First-principles data

compound; space group; system; method; remark; vacuum work function [eV]
GdNi₄As₂(100) surface; P4₂/mnm, no. 136; 10.8 Å slab; PBEsol+U; -; 4.63
Sc₄TiSb₅; -; (001) slab, approximately 14 Å thick, {100} in cubic notation; r²SCAN; -; 4.18
InVSe2; P-6m2; (11-20) surface, 6.6 Å film; HSE06; -; 4.73
TiPdP; -; (001) film, about 11 Å thick (on the ordered crystal's own axes), with V for the outermost Ti; HSE06; doubtful; 4.45
Si₄C(112̄0) surface; R3̄m, no. 166; 7.0 Å slab; HSE06; -; 4.49
YNi₄GaAl₂(112̄0) surface; R3̄m, no. 166; 6.0 Å slab; HSE06; -; 4.44
lanthanum antimonide(110) surface; P4/mmm, no. 123; 11.7 Å slab; MGGAC; doubtful; 3.46
La3ZnIn2; P-3m1; (11-20) surface, 8.1 Å film; N12; -; 2.93
Ti2MoSb; P4/mmm; (110) surface, 12.0 Å film; WC; -; 4.39
BaMg₂Au; -; (001) slab, slab thickness of about 13 Å, surface indexed in the ordered cell; rev-vdW-DF2; -; 3.34
Co₂CuAl₃(101) surface; P4/mmm, no. 123; 5.4 Å slab; PBEsol; -; 4.26
IrCo₂(112̄0) surface; P6̄m2, no. 187; 7.8 Å slab; PBEsol; not the ground state; 4.72